| Formula | Space group | Theory | Result |
|---|---|---|---|
| CoPtCu₁₀ | C2/m, monoclinic | PET-OMat-S (machine-learned potential) | Hill-averaged shear modulus GH 52.29 GPa; isotropic Young's modulus in the Voigt–Reuss–Hill (VRH) scheme 140.7 GPa; highest Γ-point phonon frequency of the simulation cell 252.7 cm⁻¹; formation energy referenced to the Cmmm phases of PtCu₅ and CoCu₅ 6.999 meV per atom; polycrystalline Poisson's ratio ν (Hill average) 0.345; speed of sound (longitudinal, polycrystalline) 4.666 km s⁻¹ |
| Ta3Mo5 | P4mm | PET-MAD-S 1.6 (machine-learned potential) | Hill-averaged shear modulus GH 90.98 GPa; isotropic Young's modulus in the Voigt–Reuss–Hill (VRH) scheme 232.8 GPa; elastic stiffness coefficient c11 310.9 GPa; elastic stiffness coefficient c12 111.3 GPa; elastic stiffness coefficient c13 109.2 GPa; elastic stiffness coefficient c33 300.7 GPa |